Computed values

monoclinic Cu2GeS3 in Cc, Cu-site Mg (Mg_{Cu}), 4a site at x = 0, y = 0.08, z = 0, growth conditions giving the lowest defect formation energy / r2SCAN with HSE06 band edges (remark: further charges may be stable) / formation energy with Fermi level at valence band top (charge +1) 0.23 eV / formation energy with Fermi level at valence band top (charge -1) 2.78 eV
Zn3WN4 in Pmn21, interstitial N / HSE06 (remark: further charges may be stable) / transition level above valence band (0/-1) 2.56 eV / transition level below conduction band (0/-1) 1.28 eV